According to PBEsol, the band of the symmetric Ge-H stretch of GeH2 bonded to two Ge (2 modes per cell) at the reacting site before the step H* + H* → H2(g) (with both atoms from the first of two neighbouring top atoms that aren't dimerised (GeH-H and GeH-H); each site atom also has an outer H) on Ge(001)-(2×1) surface covered with adsorbed hydrogen (2.6 nm² cell) (remark: not checked against measurements) has an IR band intensity per simulation cell (electric field along the surface normal) of 24 km/mol. According to PBEsol, the band of the rock of CH3 bonded to Si (mixed with the bend of NH bonded to two Si; the 3rd highest in wavenumber of 3 such; 2 modes per cell) at the reacting site after the step N-H* + SiMe3Cl → N-SiMe3* + HCl on β-Si3N4(0001) functionalized with NH2 at 6.0/nm² and NH at 6.0/nm² (1.5 nm² cell) (remark: not checked against measurements; the product may have lower forms; less sure, as it couples to atoms that were held; rough, from few k-points) has an infrared band strength per cell, summed over the two in-plane axes of 6.7 km/mol. According to PBEsol, the band of the O-Si stretch of SiH3 bonded to O (mixed with the Si-O stretch of O bonded to Hf and Si; symmetric Hf-O stretch of O bonded to Hf and Si; one mode per cell) at the reacting site after the step Hf-O-H* + SiH3(NiPr2) → Hf-O-SiH3* + HNiPr2 (earlier: HfCl4 binds at O-H and loses Cl as HCl, then H2O replaces the grafted group's Cl with OH, releasing HCl (three times)) on α-cristobalite SiO2(101) with 4.9 single silanols per nm² (1.6 nm² cell) (remark: not checked against measurements; the product may have lower forms) has an IR band intensity per simulation cell (electric field along the surface normal) of 0.5 km/mol. At the rev-vdW-DF2 level, the band of the bend of GeH bonded to two Ge and two Si (2 modes per cell) at the reacting site after the step GeH3* → GeH* + H2(g) (at two bonded surface atoms (Ge-GeH3 and Ge-H)) on (110)-oriented silicon with hydrogen surface termination outside the reaction site (1.3 nm² cell) (remark: not checked against measurements; the product may have lower forms) shows an IR band intensity per simulation cell (electric field along the surface normal) of 0.5 km/mol. According to PBEsol, the band of the umbrella of CH3 bonded to Si (mixed with the bend of CH bonded to three C; 2 modes per cell) at the reacting site after the step C-H* + SiMe3(NMe2) → C-SiMe3* + HNMe2 on diamond(111) with each topmost C atom bonded to one H atom (0.9 nm² cell) (remark: not checked against measurements; the product may have lower forms; rough, from few k-points) has an infrared band strength per cell, summed over the two in-plane axes of 17 km/mol. At the rev-vdW-DF2 level, the band of the bend of SiH bonded to two Ge and Si (2 modes per cell) at the reacting site after the step GeH4(g) → GeH3* + H* (at the two atoms of one dimer (bare Si and bare Si)) on clean Si0.25Ge0.75(001)-2×1 (2.5 nm² cell) (remark: not checked against measurements; the product may have lower forms) shows an IR band intensity per simulation cell (electric field along the surface normal) of 0.4 km/mol. According to PBEsol, the band of the bend of OH bonded to two Hf (the 3rd highest in wavenumber of 3 such; one mode per cell) at the reacting site after the step O-H* + MoO2Cl2 → O-MoO2Cl* + HCl on hydroxylated m-HfO2(-111) with 2.3 terminal and 2.3 bridging OH groups per nm² (1.3 nm² cell) (remark: not checked against measurements; the product may have lower forms) has an IR band intensity per simulation cell (electric field along the surface normal) of 12 km/mol. According to PBEsol, the band of the bend of OH bonded to two Al (the 2nd highest in wavenumber of 3 such; one mode per cell) at the reacting site before the step O-H* + MoF6 → O-MoF5* + HF on hydroxylated α-Al2O3(0001) (15.3 bridging OH/nm²) (1.4 nm² cell) (remark: not checked against measurements; less sure, as it couples to atoms that were held) has an IR band intensity per simulation cell (electric field along the surface normal) of 0.0 km/mol. At the r2SCAN+rVV10 level, the band of the O-H stretch of OH bonded to Al (2 modes per cell) on AlN(0001) with 0.75 ML OH and 0.25 ML H2O on the top-layer Al atoms (1.0 nm² cell) (remark: not checked against measurements; the slab has an unscreened polarization field; noisy force constants) shows an IR band intensity per simulation cell (electric field along the surface normal) of 17 km/mol. At the rev-vdW-DF2 level, the band of the B-F stretch of F bonded to B and Ru (one mode per cell) at the reacting site before the step F* + BF2* → BF3 (earlier: BF3 dissociates at its bond to F) on pristine Ru(0001) slab (1.0 nm² cell) (remark: not checked against measurements) shows an IR band intensity per simulation cell (electric field along the surface normal) of 44 km/mol. According to PBEsol, the band of the Mo-Si stretch of Si bonded to two Ge, Mo and Si (mixed with the motion of the slab's own bonds; one mode per cell) at the reacting site after the step Si-H* + MoO2Cl2 → Si-MoO2Cl* + HCl on Si0.5Ge0.5(100)-(2×1) with the single dangling bond of every dimer atom passivated by H (1.2 nm² cell) (remark: not checked against measurements; one random arrangement of the alloy; the product may have lower forms; less sure, as it couples to atoms that were held; rough, from few k-points) has an infrared band strength per cell, summed over the two in-plane axes of 13 km/mol.